orthorhombic tantalum oxytrifluoride (No. 63) | r2SCAN+rVV10 | shear modulus 55.1 GPa | Young's modulus of elasticity 134 GPa | Poisson coefficient 0.21 | theoretical density 6.60 g/cm^3 | inverse volume compressibility 43.3 GPa | universal anisotropy 6.5